Relaxed structures from a DFT study of W on B's site in Al7BN8 (Cm)

They can include metastable forms and reference structures, such as a clean host or a free molecule. Learned potentials proposed many of the starting structures, and made any amorphous part.

A periodic cell (Al42B5N48W, charge -2, atomic moments summing to 0.4 μB), relaxed in r2SCAN with forces of up to 0.38 eV/Å left:
96
Lattice="9.7657 0 0.0055 4.8829 -9.1373 0.0027 -0.0177 0 -10.5579" pbc="T T T"
Al 9.876 -9.128 -10.519
Al 4.983 -6.082 -10.537
N 12.884 -6.083 -10.53
Al 9.873 -3.061 -10.542
N 3.102 -0.006 -10.503
Al 7.342 -7.581 -9.703
N 10.411 -7.582 -9.663
Al 7.369 -4.522 -9.672
Al 2.466 -1.576 -9.724
N 5.536 -1.542 -9.684
Al 7.395 -1.545 -9.692
N 5.469 -7.631 -9.637
Al 12.27 -7.58 -9.64
Al 2.486 -4.607 -9.635
N 10.37 -4.595 -9.623
N 5.485 -4.539 -9.638
N 10.36 -1.514 -9.64
N 8.038 -7.333 -8.015
N 3.16 -1.826 -8.043
Al 9.883 -7.563 -7.884
Al 4.937 -4.574 -7.861
Al 4.999 -1.572 -7.904
Al 4.936 -7.611 -7.839
N 12.778 -7.493 -7.788
N 3.03 -4.775 -7.79
Al 9.816 -4.556 -7.848
N 7.912 -4.374 -7.834
N 7.894 -1.633 -7.844
Al 9.816 -1.531 -7.843
N 5.534 -6.079 -6.995
N 10.61 -6.074 -6.996
B 12.227 -6.106 -6.992
Al 7.369 -5.967 -6.986
Al 2.477 -3.16 -6.988
N 5.719 -3.061 -7.025
N 10.411 -3.054 -6.976
B 7.345 -3.037 -7.039
N 0.67 -0.001 -7.004
W 3.005 -0.012 -7.008
N 5.516 -0.001 -7.013
Al 7.379 -0.015 -6.965
N 7.863 -3.039 -5.517
N 12.767 -6.098 -5.388
Al 4.892 -6.081 -5.271
Al 9.881 -6.109 -5.256
N 3.122 -3.04 -5.253
Al 5.018 -3.024 -5.269
Al 4.999 -9.135 -5.245
N 7.995 -6.071 -5.239
Al 9.734 -3.046 -5.243
Al 4.895 -0.007 -5.214
N 7.993 -0.022 -5.22
N 7.932 -9.132 -4.909
Al 2.497 -4.556 -4.369
N 5.509 -4.578 -4.365
N 10.388 -4.563 -4.364
N 5.472 -7.572 -4.329
N 10.409 -7.619 -4.336
Al 12.274 -7.649 -4.347
Al 7.411 -4.512 -4.332
Al 2.468 -1.6 -4.25
Al 7.427 -1.564 -4.315
N 5.544 -1.52 -4.34
N 10.366 -1.547 -4.336
Al 7.351 -7.524 -4.245
Al 4.935 -7.634 -2.555
Al 9.833 -7.582 -2.568
Al 4.978 -4.562 -2.586
Al 9.785 -4.54 -2.599
Al 9.778 -1.552 -2.573
Al 4.982 -1.534 -2.574
N 12.796 -7.702 -2.498
N 7.884 -4.811 -2.477
N 3.057 -4.455 -2.538
N 3.056 -1.7 -2.453
N 7.919 -7.483 -2.443
N 7.888 -1.259 -2.442
Al 7.434 -3.043 -1.811
N 10.564 -9.11 -1.722
B 12.22 -9.096 -1.696
N 5.684 -6.105 -1.722
B 7.351 -6.105 -1.692
N 10.418 -6.054 -1.72
Al 12.256 -6.068 -1.699
B 2.484 -3.073 -1.71
N 5.575 -3.053 -1.727
N 10.612 -3.055 -1.718
N 0.662 -0.024 -1.722
Al 2.505 -0.022 -1.7
N 3.004 -3.099 -0.165
N 12.773 -9.107 -0.104
N 7.866 -6.068 -0.141
Al 9.767 -6.09 0
Al 4.907 -3.041 -0.016
N 8.029 -3.046 -0.031
Al 0.01 -0.003 0

A periodic cell (Al42B5N48W, charge -2, atomic moments summing to 2.7 μB), relaxed in r2SCAN with forces of up to 0.26 eV/Å left:
96
Lattice="9.7657 0 0.0055 4.8829 -9.1373 0.0027 -0.0177 0 -10.5579" pbc="T T T"
Al 0.006 0.001 -10.555
Al 9.889 -9.128 -10.546
Al 4.997 -6.085 -10.533
N 12.89 -6.074 -10.52
Al 9.887 -3.061 -10.544
N 10.413 -7.586 -9.67
Al 7.368 -4.532 -9.666
Al 2.486 -1.525 -9.703
N 5.552 -1.541 -9.71
Al 7.405 -1.547 -9.713
N 5.473 -7.628 -9.625
Al 7.369 -7.634 -9.646
Al 12.27 -7.575 -9.649
Al 2.492 -4.588 -9.628
N 10.371 -4.598 -9.619
N 5.479 -4.533 -9.632
N 10.359 -1.517 -9.636
N 3.225 -1.917 -8.068
N 8.069 -7.297 -7.967
Al 4.891 -7.588 -7.853
Al 9.898 -7.529 -7.898
Al 4.924 -4.58 -7.855
Al 5.049 -1.632 -7.942
Al 9.773 -1.55 -7.858
N 12.735 -7.505 -7.783
N 3.02 -4.791 -7.773
Al 9.815 -4.552 -7.846
N 7.909 -4.357 -7.824
N 7.852 -1.626 -7.847
W 2.679 -0.103 -7.12
N 5.448 -9.135 -7.013
N 5.533 -6.086 -6.995
N 10.61 -6.066 -6.982
B 12.223 -6.099 -6.991
Al 7.376 -5.955 -6.962
Al 2.487 -3.149 -6.96
N 5.727 -3.083 -7.011
B 7.345 -3.05 -7.036
N 10.409 -3.047 -6.981
N 5.363 -0.018 -7.004
Al 7.322 -0.02 -6.968
N 7.868 -3.031 -5.511
N 12.776 -6.104 -5.38
Al 4.903 -6.086 -5.266
Al 5.032 -3.047 -5.256
Al 4.953 -9.132 -5.235
Al 9.891 -6.084 -5.242
N 8.014 -6.046 -5.225
N 3.15 -3.063 -5.237
Al 9.744 -3.036 -5.242
Al 4.936 -0.001 -5.155
N 7.947 -0.02 -5.226
N 7.993 -9.102 -4.947
Al 2.513 -4.557 -4.353
N 5.527 -4.589 -4.356
N 10.405 -4.546 -4.358
N 5.483 -7.588 -4.338
N 10.421 -7.597 -4.328
Al 12.28 -7.635 -4.332
Al 7.375 -7.52 -4.272
Al 7.425 -4.51 -4.315
Al 2.498 -1.573 -4.315
Al 7.43 -1.57 -4.304
N 5.551 -1.535 -4.333
N 10.379 -1.527 -4.349
Al 4.954 -7.632 -2.555
Al 9.833 -7.572 -2.561
Al 4.987 -4.568 -2.58
Al 9.799 -4.539 -2.592
Al 4.974 -1.539 -2.571
Al 9.802 -1.545 -2.576
N 12.812 -7.699 -2.495
N 7.92 -7.464 -2.453
N 7.899 -4.804 -2.462
N 3.07 -4.457 -2.53
N 3.054 -1.703 -2.483
N 7.905 -1.262 -2.443
Al 7.439 -3.044 -1.803
N 10.581 -9.108 -1.738
B 12.236 -9.095 -1.707
N 5.69 -6.106 -1.718
B 7.363 -6.113 -1.682
N 10.428 -6.055 -1.709
Al 12.268 -6.062 -1.691
B 2.491 -3.057 -1.715
N 5.578 -3.053 -1.726
N 10.614 -3.052 -1.724
N 0.675 -0.019 -1.719
Al 2.518 -0.019 -1.725
N 2.994 -3.078 -0.176
N 12.781 -9.102 -0.106
N 7.857 -6.09 -0.125
Al 9.756 -6.088 0.003
N 8.037 -3.056 -0.027
Al 4.894 -3.043 -0.021
N 3.154 -0.001 0.003

A periodic cell (Al42B5N48W, charge -2, atomic moments summing to 3.6 μB), relaxed in r2SCAN with forces of up to 0.30 eV/Å left:
96
Lattice="9.7657 0 0.0055 4.8829 -9.1373 0.0027 -0.0177 0 -10.5579" pbc="T T T"
Al 0.004 0 -10.557
Al 9.89 -9.128 -10.546
Al 4.998 -6.084 -10.535
N 12.892 -6.076 -10.521
Al 9.886 -3.061 -10.544
N 10.415 -7.586 -9.67
Al 12.271 -7.577 -9.652
Al 7.368 -4.534 -9.666
Al 2.485 -1.526 -9.697
N 5.545 -1.542 -9.705
Al 7.4 -1.547 -9.711
N 5.471 -7.628 -9.627
Al 7.367 -7.636 -9.647
Al 2.488 -4.592 -9.63
N 10.368 -4.599 -9.618
N 5.479 -4.534 -9.632
N 10.358 -1.516 -9.636
N 3.219 -1.92 -8.064
N 8.079 -7.27 -7.984
Al 4.89 -7.589 -7.854
Al 9.899 -7.524 -7.9
Al 4.929 -4.583 -7.855
Al 5.036 -1.624 -7.936
Al 9.772 -1.55 -7.858
N 12.732 -7.502 -7.784
N 3.025 -4.789 -7.777
Al 9.812 -4.551 -7.845
N 7.908 -4.355 -7.826
N 7.85 -1.623 -7.847
W 2.698 -0.08 -7.146
N 5.434 -9.135 -7.011
N 5.534 -6.087 -6.991
N 10.612 -6.062 -6.982
B 12.224 -6.095 -6.986
Al 7.377 -5.955 -6.963
Al 2.487 -3.154 -6.964
N 5.724 -3.079 -7.012
B 7.343 -3.047 -7.037
N 10.41 -3.047 -6.978
N 5.377 -0.011 -7.003
Al 7.329 -0.017 -6.966
N 7.869 -3.032 -5.515
N 12.773 -6.103 -5.378
Al 4.899 -6.086 -5.264
Al 5.032 -3.048 -5.255
Al 4.955 -9.134 -5.232
Al 9.889 -6.084 -5.243
N 8.011 -6.045 -5.224
N 3.149 -3.062 -5.239
Al 9.742 -3.038 -5.241
Al 4.933 -0.001 -5.157
N 7.949 -0.023 -5.223
N 7.994 -9.109 -4.935
Al 2.512 -4.555 -4.354
N 5.527 -4.591 -4.354
N 10.404 -4.548 -4.356
N 5.484 -7.586 -4.337
N 10.421 -7.598 -4.328
Al 12.281 -7.637 -4.333
Al 7.377 -7.526 -4.275
Al 7.427 -4.504 -4.311
Al 2.498 -1.575 -4.31
Al 7.433 -1.578 -4.302
N 5.552 -1.534 -4.335
N 10.38 -1.531 -4.347
Al 4.953 -7.631 -2.555
Al 9.832 -7.572 -2.562
Al 4.985 -4.569 -2.578
Al 9.797 -4.538 -2.591
Al 4.976 -1.542 -2.571
Al 9.802 -1.547 -2.576
N 12.811 -7.701 -2.495
N 7.921 -7.469 -2.455
N 7.899 -4.807 -2.459
N 3.067 -4.458 -2.529
N 3.054 -1.705 -2.482
N 7.907 -1.263 -2.442
Al 7.441 -3.046 -1.804
N 10.581 -9.109 -1.74
B 12.235 -9.095 -1.705
N 5.693 -6.106 -1.72
B 7.362 -6.115 -1.681
N 10.428 -6.053 -1.712
Al 12.269 -6.065 -1.69
B 2.491 -3.06 -1.713
N 5.58 -3.055 -1.726
N 10.615 -3.053 -1.722
N 0.672 -0.02 -1.722
Al 2.515 -0.02 -1.727
N 2.995 -3.079 -0.17
N 12.78 -9.105 -0.108
N 7.858 -6.093 -0.126
Al 9.757 -6.089 0.002
N 8.036 -3.055 -0.025
Al 4.896 -3.044 -0.022
N 3.155 -0.004 0

A periodic cell (Al42B5N48W, atomic moments summing to 0.9 μB), relaxed in r2SCAN with forces of up to 0.30 eV/Å left:
96
Lattice="9.7657 0 0.0055 4.8829 -9.1373 0.0027 -0.0177 0 -10.5579" pbc="T T T"
Al 0.001 -0.001 -10.555
Al 4.997 -6.077 -10.541
N 12.899 -6.089 -10.542
Al 9.88 -3.062 -10.537
N 8.016 -3.049 -10.543
N 3.119 -0.001 -10.511
Al 5.007 0 -10.541
Al 7.349 -7.583 -9.718
N 10.418 -7.587 -9.686
Al 12.279 -7.59 -9.673
Al 2.468 -1.557 -9.719
N 5.534 -1.55 -9.689
Al 7.395 -1.549 -9.675
N 5.477 -7.626 -9.637
Al 2.484 -4.62 -9.645
N 10.368 -4.602 -9.625
N 5.485 -4.537 -9.628
Al 7.367 -4.52 -9.642
N 10.36 -1.512 -9.633
N 8.059 -7.359 -7.997
N 3.178 -1.78 -7.999
Al 4.908 -7.608 -7.856
Al 9.932 -7.527 -7.919
Al 4.937 -4.591 -7.856
Al 9.821 -4.547 -7.853
Al 5.048 -1.61 -7.922
Al 9.79 -1.531 -7.852
N 12.746 -7.505 -7.801
N 3.031 -4.77 -7.796
N 7.915 -4.37 -7.793
N 7.86 -1.635 -7.803
W 2.851 0 -7.109
N 5.534 -6.097 -6.997
N 10.61 -6.059 -6.994
B 12.222 -6.092 -6.993
Al 7.367 -5.972 -6.981
Al 2.484 -3.167 -6.984
N 5.726 -3.079 -6.998
B 7.338 -3.047 -6.996
N 10.417 -3.041 -6.993
N 0.647 0 -7.004
N 5.401 0 -7.006
Al 7.329 -0.001 -6.97
N 12.756 -6.095 -5.395
N 7.874 -3.044 -5.398
Al 4.879 -6.095 -5.276
Al 9.888 -6.092 -5.252
N 3.12 -3.039 -5.253
Al 5.006 -3.046 -5.254
Al 9.762 -3.043 -5.272
N 8.001 -6.099 -5.25
Al 0.093 0 -5.238
Al 4.894 -0.001 -5.181
N 7.968 -0.001 -5.243
N 3.034 -0.001 -5.005
Al 2.496 -4.552 -4.368
N 5.498 -4.596 -4.362
Al 7.379 -4.586 -4.365
N 10.381 -4.543 -4.36
Al 7.387 -1.504 -4.352
N 5.471 -7.583 -4.335
N 10.402 -7.613 -4.34
Al 12.269 -7.635 -4.35
Al 7.348 -7.544 -4.261
Al 2.464 -1.596 -4.264
N 10.354 -1.554 -4.332
N 5.519 -1.525 -4.342
Al 4.947 -7.624 -2.558
Al 9.844 -7.593 -2.568
Al 4.958 -4.563 -2.586
Al 9.841 -4.575 -2.584
Al 4.961 -1.546 -2.571
Al 9.831 -1.514 -2.556
N 12.804 -7.745 -2.506
N 7.927 -7.451 -2.46
N 7.926 -4.682 -2.534
N 3.044 -4.458 -2.537
N 3.043 -1.689 -2.463
N 7.923 -1.396 -2.507
N 5.708 -6.084 -1.734
B 7.352 -6.069 -1.707
N 10.434 -6.079 -1.717
Al 12.27 -6.091 -1.703
B 2.469 -3.072 -1.71
N 5.55 -3.059 -1.719
N 10.59 -3.053 -1.73
Al 7.387 -3.049 -1.705
N 0.676 0 -1.713
Al 2.516 -0.001 -1.702
N 5.704 0 -1.744
B 7.345 -0.002 -1.72
N 7.869 -6.05 -0.153
N 2.985 -3.091 -0.157
N 7.895 -0.002 -0.134
Al 9.77 -6.087 -0.008
Al 4.886 -3.051 -0.009

A periodic cell (Al42B5N48W, atomic moments summing to 2.4 μB), relaxed in r2SCAN with forces of up to 0.30 eV/Å left:
96
Lattice="9.7657 0 0.0055 4.8829 -9.1373 0.0027 -0.0177 0 -10.5579" pbc="T T T"
Al 0.004 0 -10.556
Al 5.007 -6.081 -10.539
N 12.905 -6.088 -10.539
N 8.019 -3.054 -10.54
Al 9.886 -3.062 -10.538
N 3.142 -0.002 -10.55
Al 5.016 0 -10.55
Al 7.366 -7.619 -9.69
N 10.42 -7.59 -9.682
Al 12.279 -7.589 -9.675
Al 7.395 -1.551 -9.682
Al 2.477 -1.53 -9.714
N 5.538 -1.549 -9.69
N 5.479 -7.63 -9.633
Al 2.487 -4.613 -9.649
N 10.369 -4.603 -9.623
N 5.484 -4.536 -9.627
Al 7.368 -4.53 -9.643
N 10.358 -1.512 -9.636
N 8.068 -7.342 -7.992
N 3.184 -1.812 -8.02
Al 4.897 -7.602 -7.862
Al 9.917 -7.528 -7.915
Al 4.942 -4.599 -7.855
Al 9.821 -4.549 -7.852
Al 5.046 -1.623 -7.926
Al 9.772 -1.548 -7.865
N 12.738 -7.511 -7.799
N 3.035 -4.782 -7.797
N 7.915 -4.367 -7.791
N 7.85 -1.636 -7.805
W 2.717 -0.022 -7.122
N 5.536 -6.106 -6.992
N 10.609 -6.062 -6.992
B 12.22 -6.095 -6.994
Al 7.374 -5.979 -6.978
Al 2.489 -3.181 -6.993
N 5.726 -3.083 -6.996
B 7.338 -3.053 -6.997
N 10.42 -3.039 -6.993
N 0.606 -0.011 -6.994
N 5.364 -0.009 -6.999
Al 7.315 -0.005 -6.974
N 12.758 -6.091 -5.393
N 7.876 -3.038 -5.395
Al 4.881 -6.092 -5.273
N 3.119 -3.032 -5.26
Al 5.006 -3.047 -5.255
Al 9.766 -3.04 -5.27
Al 4.946 -9.135 -5.218
Al 9.801 -9.132 -5.159
N 12.829 -9.136 -5.24
N 8.006 -6.088 -5.246
Al 9.889 -6.084 -5.25
N 7.94 -9.121 -5.01
N 5.501 -4.593 -4.361
Al 7.382 -4.582 -4.361
Al 2.5 -4.546 -4.366
N 10.386 -4.537 -4.358
N 5.476 -7.585 -4.338
N 10.406 -7.602 -4.334
Al 12.27 -7.624 -4.343
Al 7.359 -7.534 -4.266
Al 2.478 -1.587 -4.266
N 5.52 -1.528 -4.337
Al 7.385 -1.508 -4.345
N 10.364 -1.545 -4.336
Al 4.953 -7.62 -2.557
Al 9.844 -7.586 -2.563
Al 4.961 -4.563 -2.583
Al 9.843 -4.572 -2.581
Al 4.962 -1.547 -2.565
Al 9.838 -1.513 -2.555
N 12.81 -7.743 -2.506
N 7.928 -7.44 -2.465
N 7.929 -4.678 -2.531
N 3.048 -4.456 -2.538
N 3.046 -1.69 -2.471
N 7.929 -1.395 -2.507
N 5.562 -9.135 -1.713
Al 7.402 -9.132 -1.712
N 10.595 -9.134 -1.748
N 5.711 -6.083 -1.734
B 7.357 -6.075 -1.702
N 10.438 -6.075 -1.713
Al 12.276 -6.088 -1.701
B 2.473 -3.068 -1.709
N 5.554 -3.058 -1.716
N 10.593 -3.051 -1.733
Al 7.392 -3.049 -1.702
B 7.352 0.001 -1.724
N 2.981 -3.081 -0.164
N 7.865 -6.063 -0.149
N 7.897 -0.001 -0.137
Al 9.766 -6.09 -0.004
Al 4.882 -3.05 -0.008

A periodic cell (Al42B5N48W, charge +2, atomic moments summing to 0.9 μB), relaxed in r2SCAN with forces of up to 0.16 eV/Å left:
96
Lattice="9.7657 0 0.0055 4.8829 -9.1373 0.0027 -0.0177 0 -10.5579" pbc="T T T"
Al 4.997 -6.08 -10.545
N 12.898 -6.096 -10.541
Al 9.881 -3.058 -10.542
N 8.016 -3.043 -10.543
N 3.118 -0.002 -10.519
Al 5.004 -0.001 -10.547
Al 7.344 -7.587 -9.763
Al 2.464 -1.555 -9.757
N 10.388 -7.584 -9.673
Al 12.258 -7.591 -9.686
Al 2.483 -4.625 -9.654
Al 7.366 -4.515 -9.652
N 5.506 -1.554 -9.676
Al 7.375 -1.549 -9.688
N 5.477 -7.636 -9.63
N 10.37 -4.595 -9.626
N 5.488 -4.543 -9.629
N 10.362 -1.502 -9.626
N 8.012 -7.51 -7.957
N 3.136 -1.628 -7.951
Al 4.87 -7.561 -7.879
Al 9.952 -7.538 -7.904
Al 4.947 -4.596 -7.863
Al 9.831 -4.54 -7.859
Al 5.068 -1.599 -7.907
Al 9.754 -1.573 -7.876
N 12.734 -7.505 -7.805
N 3.037 -4.751 -7.802
N 7.922 -4.389 -7.8
N 7.851 -1.633 -7.807
N 5.572 -9.134 -7.001
W 7.55 -9.13 -6.978
N 10.267 -9.136 -6.985
N 5.541 -6.108 -6.997
N 10.594 -6.056 -6.994
B 12.214 -6.082 -6.987
Al 7.369 -5.973 -6.979
Al 2.486 -3.162 -6.982
N 5.712 -3.08 -6.998
B 7.332 -3.056 -6.989
N 10.423 -3.028 -6.994
Al 7.325 -0.001 -6.98
N 12.751 -6.096 -5.403
N 7.868 -3.046 -5.406
Al 4.879 -6.094 -5.274
N 8.008 -6.105 -5.262
N 3.125 -3.039 -5.264
Al 9.76 -3.045 -5.271
N 7.947 -0.001 -5.251
Al 9.892 -6.08 -5.245
Al 5.009 -3.06 -5.248
Al 0.04 0.001 -5.195
Al 4.986 -0.001 -5.168
N 3.03 -0.008 -5.109
Al 2.498 -4.554 -4.365
N 5.501 -4.604 -4.362
Al 7.38 -4.588 -4.362
N 10.383 -4.536 -4.36
N 5.488 -7.596 -4.346
N 10.389 -7.609 -4.332
Al 12.263 -7.624 -4.341
N 5.507 -1.53 -4.335
Al 7.381 -1.516 -4.344
N 10.367 -1.542 -4.344
Al 7.353 -7.498 -4.241
Al 2.467 -1.647 -4.244
Al 4.949 -7.624 -2.555
Al 9.853 -7.591 -2.55
Al 4.963 -4.564 -2.583
Al 9.845 -4.575 -2.58
Al 4.97 -1.549 -2.554
Al 9.832 -1.515 -2.552
N 12.808 -7.743 -2.514
N 7.936 -7.47 -2.467
N 7.929 -4.694 -2.532
N 3.047 -4.448 -2.535
N 3.052 -1.674 -2.47
N 7.926 -1.398 -2.516
N 5.714 -6.089 -1.735
B 7.349 -6.064 -1.712
N 10.44 -6.076 -1.715
Al 12.275 -6.088 -1.706
B 2.466 -3.078 -1.714
N 5.557 -3.062 -1.717
Al 7.392 -3.053 -1.708
N 10.597 -3.049 -1.732
N 0.672 -0.001 -1.713
Al 2.509 -0.004 -1.7
N 5.709 0 -1.742
B 7.344 -0.002 -1.726
N 7.873 -6.05 -0.148
N 2.99 -3.091 -0.148
N 7.878 -0.002 -0.135
Al 9.774 -6.074 -0.012
Al 4.892 -3.064 -0.014
Al 0.002 -0.001 -0.005

A periodic cell (Al42B5N48W, charge -5), relaxed in r2SCAN with forces of up to 0.15 eV/Å left:
96
Lattice="9.7657 0 0.0055 4.8829 -9.1373 0.0027 -0.0177 0 -10.5579" pbc="T T T"
N 8.006 -9.124 -10.495
Al 14.565 -9.127 -10.486
Al 5.007 -6.085 -10.547
N 7.99 -3.018 -10.507
Al 9.852 -3.042 -10.524
Al 5.026 -0.017 -10.541
Al 7.378 -7.56 -9.705
N 10.448 -7.605 -9.69
Al 2.506 -4.639 -9.689
N 5.547 -1.558 -9.673
Al 2.479 -1.545 -9.689
Al 12.347 -7.727 -9.628
N 5.521 -7.601 -9.64
N 10.382 -4.591 -9.64
N 5.494 -4.546 -9.616
Al 7.38 -4.512 -9.616
N 10.387 -1.521 -9.642
Al 7.449 -1.422 -9.565
N 8.083 -7.362 -8.018
N 3.201 -1.758 -8.003
Al 4.847 -7.667 -7.874
Al 9.946 -7.543 -7.899
Al 9.815 -4.532 -7.857
Al 5.064 -1.598 -7.884
Al 9.723 -1.449 -7.874
N 12.724 -7.29 -7.76
N 3.021 -4.685 -7.841
Al 4.921 -4.617 -7.838
N 7.91 -4.445 -7.771
N 7.842 -1.853 -7.69
Al 12.348 -9.124 -7.171
N 5.553 0.001 -7.068
N 5.601 -9.134 -6.968
W 7.886 -9.129 -6.957
N 5.508 -6.127 -6.967
Al 7.342 -6.039 -6.971
N 10.572 -6.017 -7.009
B 12.227 -6.026 -7.022
Al 2.476 -3.115 -6.988
N 5.703 -3.122 -6.976
B 7.341 -3.116 -6.966
N 10.404 -3.008 -7.004
N 12.721 -6.035 -5.515
N 7.885 -3.092 -5.361
Al 9.784 -9.128 -5.255
N 12.875 -9.117 -5.31
Al 9.887 -6.098 -5.265
Al 4.982 -3.038 -5.253
Al 9.773 -3.048 -5.27
Al 4.99 -9.134 -5.244
Al 4.822 -6.089 -5.206
N 7.991 -6.112 -5.227
N 3.096 -3.048 -5.227
N 3.054 -0.005 -4.865
N 10.424 -7.609 -4.37
Al 12.314 -7.57 -4.369
N 5.513 -4.565 -4.36
N 10.39 -4.549 -4.355
N 5.521 -1.52 -4.362
Al 7.387 -1.492 -4.416
N 5.49 -7.6 -4.334
Al 2.543 -4.626 -4.284
Al 7.376 -4.595 -4.327
N 10.344 -1.557 -4.313
Al 7.345 -7.548 -4.214
Al 2.45 -1.602 -4.224
Al 9.892 -7.613 -2.591
Al 4.812 -7.499 -2.59
Al 4.82 -4.695 -2.608
Al 9.89 -4.559 -2.569
Al 4.927 -1.578 -2.59
N 7.892 -1.491 -2.577
N 12.701 -7.964 -2.525
N 7.968 -4.69 -2.505
Al 9.785 -1.464 -2.538
N 7.968 -7.429 -2.431
N 2.941 -4.222 -2.433
N 3.01 -1.618 -2.425
Al 12.393 -6.115 -1.89
N 5.635 -0.056 -1.765
B 7.316 -0.08 -1.791
N 5.507 -9.067 -1.699
Al 7.355 -9.083 -1.676
N 5.811 -6.076 -1.685
B 7.405 -6.06 -1.675
N 10.496 -6.088 -1.745
N 5.517 -3.115 -1.743
Al 7.364 -3.072 -1.695
B 2.451 -2.984 -1.674
N 10.538 -2.993 -1.702
N 7.835 -0.062 -0.321
N 7.944 -6.031 -0.131
N 2.996 -3.056 -0.121
Al 9.851 -6.104 -0.022
N 12.928 -6.137 -0.036
Al 4.906 -3.049 -0.008

A periodic cell (Al42B5N48W, charge -5, atomic moments summing to 1.6 μB), relaxed in r2SCAN with forces of up to 0.32 eV/Å left:
96
Lattice="9.7657 0 0.0055 4.8829 -9.1373 0.0027 -0.0177 0 -10.5579" pbc="T T T"
Al 4.824 -3.039 -10.55
N 7.996 -3.078 -10.512
Al 9.879 -3.041 -10.523
Al 4.971 -0.012 -10.532
N 5.456 -7.621 -9.659
N 10.451 -7.595 -9.727
Al 12.298 -7.591 -9.731
Al 2.479 -4.58 -9.695
N 5.536 -1.56 -9.675
Al 7.386 -7.782 -9.598
Al 7.368 -4.586 -9.624
N 10.348 -4.606 -9.64
N 5.479 -4.54 -9.624
Al 7.387 -1.571 -9.633
N 10.336 -1.502 -9.629
Al 2.513 -1.314 -9.527
N 8.124 -7.061 -8.067
Al 9.881 -7.562 -7.969
Al 4.918 -7.606 -7.868
N 12.756 -7.526 -7.876
N 3.012 -4.807 -7.862
Al 4.911 -4.57 -7.852
Al 9.787 -4.588 -7.862
N 3.188 -1.956 -7.899
Al 4.965 -1.554 -7.912
N 7.886 -4.315 -7.765
N 7.865 -1.633 -7.772
Al 9.799 -1.538 -7.849
W 7.73 -9.032 -7.239
B 12.226 -6.117 -7.081
N 10.331 -9.122 -6.964
Al 12.238 -9.106 -6.952
N 5.507 -6.074 -6.973
N 10.602 -6.085 -7.042
N 10.398 -3.08 -6.987
N 5.722 -3.044 -6.994
B 7.329 -3.017 -7.003
N 0.558 -0.005 -7.018
Al 7.345 -5.944 -6.941
Al 2.474 -3.254 -6.932
N 12.723 -6.121 -5.603
N 7.885 -3.024 -5.369
Al 9.925 -6.101 -5.274
Al 9.775 -3.067 -5.258
Al 4.997 -3.049 -5.254
Al 0.097 -0.003 -5.253
Al 9.774 -9.13 -5.166
N 12.851 -9.098 -5.198
Al 4.81 -6.096 -5.225
N 8.031 -6.051 -5.231
N 3.121 -3.146 -5.197
N 3.1 -0.047 -4.844
N 5.498 -7.603 -4.366
N 5.523 -4.577 -4.364
Al 7.377 -7.561 -4.333
N 10.429 -7.603 -4.333
Al 12.331 -7.5 -4.266
Al 7.389 -4.571 -4.335
N 10.41 -4.561 -4.35
Al 2.485 -1.644 -4.276
N 10.358 -1.566 -4.34
N 5.526 -1.538 -4.33
Al 7.386 -1.482 -4.334
Al 2.572 -4.722 -4.249
Al 4.856 -7.556 -2.607
Al 9.855 -7.605 -2.57
Al 4.854 -4.626 -2.603
Al 9.873 -4.566 -2.571
Al 4.92 -1.569 -2.561
Al 9.815 -1.505 -2.56
N 7.929 -7.397 -2.514
N 7.953 -4.664 -2.524
N 3.013 -1.674 -2.472
N 7.914 -1.471 -2.495
N 12.751 -7.952 -2.404
N 2.978 -4.25 -2.389
Al 12.344 -6.092 -1.882
N 5.524 -9.1 -1.756
Al 7.37 -9.098 -1.821
N 5.733 -6.084 -1.731
B 7.368 -6.104 -1.701
N 10.458 -6.086 -1.727
N 5.522 -3.095 -1.713
Al 7.365 -3.089 -1.683
N 10.545 -3.012 -1.708
B 7.334 -0.072 -1.697
N 5.689 -0.05 -1.732
B 2.478 -2.979 -1.65
N 8.051 -9.125 -0.176
N 7.865 -6.088 -0.171
N 12.919 -6.072 -0.054
N 2.952 -2.982 -0.086
N 7.893 -0.06 -0.103
Al 5.026 -6.081 0.002
Al 9.758 -6.11 -0.022
Al 0.02 0 -0.014
